- NiAs-type platinum monobismuthide, point defect Va_Pt^×, 48-atom cell: GGA-PBE (remark: doubtful) near-Fermi-level density of states (DOS, window half-width ≈ 0.4 eV) 0.565 states/eV per atom
- MgPb(100) (Pmma, orthorhombic), 10.7 Å film: r2SCAN+rVV10 (remark: doubtful: it includes the strain energy of another functional's geometry) E_surf 0.49 J/m2
- RuCoAl2(110) (P4/mmm, tetragonal), 4.1 Å film: GGA-PBEsol E_surf 2.59 J/m2
- Zr3Si2(100) (P4/mbm, tetragonal), 3.6 Å film: r2SCAN meta-GGA work function Φ 3.63 eV